Cu2GaAlTe4 [I-4] | r2SCAN+rVV10 | volume 27.0 A^3/atom
Tb2AuSb4 [P-4m2] | r2SCAN+rVV10 | volume 26.1 A^3/atom
Mn2Ir [Cmmm] | r2SCAN | volume 13.8 A^3/atom
La3CrTi3O12 [Pm] | r2SCAN+U | volume 12.3 A^3/atom
CaAs2O6 [P-31m] | r2SCAN+rVV10 | volume 11.4 A^3/atom
ZrNi3Ga2 [P-3m1] | r2SCAN | volume 13.7 A^3/atom
Bi8InIr7O32 [P1] | r2SCANh | volume 12.8 A^3/atom
Cu2HgSiSe4 [I-42m] | r2SCAN+rVV10 | volume 22.2 A^3/atom
Cs2Li2ZrS4 [C222] | r2SCAN+rVV10 | volume 28.3 A^3/atom
ErPaO4 [P4/mmm] | r2SCAN | volume 12.6 A^3/atom
K2MgSnS4 [I-4] | HSE06 | volume 28.6 A^3/atom
Ga3AlN4 [Pm] | HSE06 | volume 11.1 A^3/atom